[TASK] AlAsO4 (Cmcm): CBM effective mass = 0.49 m_0
[GGA-PBEsol] CuAl2Se3Cl (No. 8): CBM effective mass = 0.20 m_0
[r2SCAN+rVV10] Si2STe3 (No. 8): CBM effective mass = 0.52 m_0
[DFT-LDA] half-Heusler HfRhAs (No. 216) (remark: doubtful: the gap is so narrow that the bands may be inverted): CBM effective mass = 0.10 m_0